Computed values

r2SCAN+SOC predicts that Pd1 Pt2 Ta1(001) (Pmmn, no. 59) (14.5 Å film) has a D(E) averaged from about 0.2 eV below to about 0.2 eV above EF of 0.444 states/eV per atom.